DFT results

- monoclinic HfO2 (P21/c), interstitial W, charge +3, spin 1/2, about C1 symmetry, nucleus: O with 1 W at 2.05 Å and 4 Hf at 2.13 to 2.51 Å, 2.05 Å from the atom with the most spin: PBEsol on HSE06 geometries ¹⁷O Fermi contact term -4.51 MHz, ¹⁷O axial hyperfine parameter b with A∥ = a + 2b -5.36 MHz, ¹⁷O NQCC -2.92 MHz, atomic spin population (Voronoi partitioning) 0.042 electrons
- beta-Ga2O3 (C2/m), Cu on Ga's site, charge 0, spin 1, on the Ga site with 6 O at a mean 2.00 Å, about Cs symmetry, nucleus: O with 2 Ga at 1.83 Å and 1 Cu at 1.94 Å, 1.94 Å from the atom with the most spin: PBEsol on HSE06 geometries ¹⁷O Fermi contact term -37.8 MHz, ¹⁷O axial hyperfine parameter b with A∥ = a + 2b -9.73 MHz, ¹⁷O NQCC 7.56 MHz, atomic spin population (Voronoi partitioning) 0.118 electrons
- baddeleyite (ZrO2), C_O–V_O center, charge +1, spin 1/2, on the O site with 4 Zr at a mean 2.21 Å and the O site with 3 Zr at a mean 2.09 Å, about C1 symmetry, nucleus: O with 3 Zr at 2.03 to 2.19 Å, 3.05 Å from the atom with the most spin: PBEsol on HSE06 geometries (remark: this charge is never the stable one) ¹⁷O Fermi contact term -3.48 MHz, ¹⁷O axial hyperfine parameter b with A∥ = a + 2b -4.64 MHz, ¹⁷O NQCC 0.48 MHz, atomic spin population (Voronoi partitioning) 0.029 electrons
- low quartz (SiO2), B_Si–N_O center, charge -1, spin 1/2, about C1 symmetry, nucleus: O with 2 Si at 1.60 to 1.63 Å, 2.73 Å from the atom with the most spin, the lower in isotropic coupling's size of 2 such: HSE ¹⁷O Fermi contact term -3.83 MHz, ¹⁷O axial hyperfine parameter b with A∥ = a + 2b -1.08 MHz, ¹⁷O NQCC -5.52 MHz, η 0.22, atomic spin population (Voronoi partitioning) 0.005 electrons, atomic p spin population ρ_p (PAW sphere) 0.003 electrons
- alpha-Al2O3, C_Al–V_O center, charge 0, spin 1/2, about C1 symmetry, nucleus: O with 4 Al at 1.80 to 2.03 Å, 2.41 Å from the atom with the most spin: DD-PBE0 on HSE06 geometries (remark: this charge is never the stable one) ¹⁷O Fermi contact term -17.0 MHz, ¹⁷O axial hyperfine parameter b with A∥ = a + 2b -6.33 MHz, ¹⁷O NQCC 2.74 MHz, atomic spin population (Voronoi partitioning) 0.038 electrons
- ordered Hf0.5Zr0.5O2 (Pc, no. 7), Cu_Hf center, polar orthorhombic phase, Hf and Zr in alternate (001) planes, charge 0, spin 3/2, about C1 symmetry, nucleus: O with 1 Cu at 2.01 Å, 1 Hf at 2.04 Å and 1 Zr at 2.16 Å, 2.01 Å from the atom with the most spin: DD-PBE0 on HSE06 geometries (remark: a lower, rearranged state exists) ¹⁷O Fermi contact term -20.9 MHz, ¹⁷O axial hyperfine parameter b with A∥ = a + 2b -9.28 MHz, ¹⁷O NQCC -4.34 MHz, atomic spin population (Voronoi partitioning) 0.209 electrons
- InGaZnO4 (P2/m, no. 10), N_O center, Ga and Zn ordered in rows, charge 0, spin 1/2, on the O site with 2 Ga and 2 Zn at a mean 2.03 Å, about Cs symmetry, nucleus: O with 1 Ga at 1.95 Å and 3 In at 2.20 to 2.22 Å, 2.83 Å from the atom with the most spin, mean of 2 alike: r²SCAN on HSE06 geometries (remark: in a test radical the isotropic part was over 25% off the all-electron value) ¹⁷O Fermi contact term -6.76 MHz, ¹⁷O axial hyperfine parameter b with A∥ = a + 2b -4.50 MHz
- tetragonal SrTiO3, Al_Ti center, charge 0, spin 1/2, about C1 symmetry, nucleus: O with 2 Ti at 1.95 to 2.01 Å and 2 Sr at 2.64 to 2.65 Å, 2.72 Å from the atom with the most spin: r²SCAN on HSE06 geometries (remark: this charge is never the stable one; some of the distortion may be the host's own; in a test radical the isotropic part was over 25% off the all-electron value) ¹⁷O Fermi contact term -12.1 MHz, ¹⁷O axial hyperfine parameter b with A∥ = a + 2b -13.3 MHz
- Si2N2O (Cmc2_1, no. 36), B_Si center, charge 0, spin 1/2, about C1 symmetry, nucleus: O with 1 B at 1.45 Å and 1 Si at 1.62 Å, 2.45 Å from the atom with the most spin: HSE ¹⁷O Fermi contact term -18.1 MHz, ¹⁷O axial hyperfine parameter b with A∥ = a + 2b -7.51 MHz, ¹⁷O NQCC -6.48 MHz, η 0.30, atomic spin population (Voronoi partitioning) 0.042 electrons, integrated s spin density inside the atomic PAW sphere 0.003 electrons
- bixbyite In2O3 (Ia-3), Na on In's site, charge -1, spin 1/2, on the In site with 6 O at a mean 2.18 Å, about C1 symmetry, nucleus: O with 4 In at 2.13 to 2.25 Å, 2.69 Å from the atom with the most spin: r²SCAN on HSE06 geometries (remark: this charge is never the stable one; in a test radical the isotropic part was over 25% off the all-electron value) ¹⁷O Fermi contact term -7.94 MHz, ¹⁷O axial hyperfine parameter b with A∥ = a + 2b -13.3 MHz
- ZnO, O_i center, charge +1, spin 1/2, about C1 symmetry, nucleus: O with 1 O at 1.32 Å and 2 Zn at 2.07 Å, part of the defect and with the most spin, mean of 2 alike: DD-PBE0 on HSE06 geometries ¹⁷O Fermi contact term -37.3 MHz, ¹⁷O axial hyperfine parameter b with A∥ = a + 2b -78.4 MHz, ¹⁷O NQCC 15.1 MHz, atomic spin population (Voronoi partitioning) 0.433 electrons